The reaction Ru(tmm)(CO)3 → Ru(tmm)(CO)2* + CO (Ru(tmm)(CO)3 = tricarbonyl(trimethylenemethane)ruthenium) at a full inhibitor layer of butanal (bound by butanal + H* → C4H9O*; 3.0 per nm²), less one molecule per cell, on hydroxylated monoclinic ZrO2(-111), with 4.5 bridging OH per nm² (1.33 nm² cell, gas at 10 Pa) was studied in transition-state theory on HSE06-D3(BJ)//r2SCAN+rVV10 (remark: not checked against measurements; with estimated vibrations), where its log10 of the site-normalised net rate (s⁻¹) at 150 °C, parallel reactions not considered equals -13.1, its log10 of the site-normalised net rate (s⁻¹) at 250 °C, parallel reactions not considered equals -10.9 and its log10 of the site-normalised net rate (s⁻¹) at 350 °C, parallel reactions not considered equals -9.3.